Calculated properties

fluorinated monoclinic ZrO2(-111), with 18.0 F per nm², reaction Zr(OH)3* + F* → Zr vacancy + ZrF(OH)3(g) at a top Zr atom (originally bonded to 6 F; already out on the surface, 6.4 Å from its lattice site), in a rebuilt form of the surface, 1.33 nm² cell / r2SCAN+rVV10 (remark: not checked against measurements; a state may be metastable; includes a rearrangement of the surface; the surface has many rebuilt forms, and lower ones may exist; the surface is metastable, as it has a lower form) / desorption energy (E_des) of the etch product: 3.64 eV